Calculated properties

At the HSE level, TlPb₂F₅ (I4/mmm) shows a calculated min. direct gap of 4.739 eV. At the r2SCAN+rVV10 level, Ge₃S₂Te₄ (P3m1) (under 4 GPa) shows an electronic density of states near the Fermi level (within about 0.2 eV) of 0.542 states/eV per atom. According to SevenNet-0 (machine-learned potential), Y₂Hf₂Rh₃ (R3̄m) (remark: without LO-TO splitting) has a maximum zone-center phonon frequency (no LO-TO splitting) of 157 cm^-1. At the GGA-PBEsol level, LaMnSiN (P4/nmm) (ferromagnetic) shows a volume of 15 Å³/atom.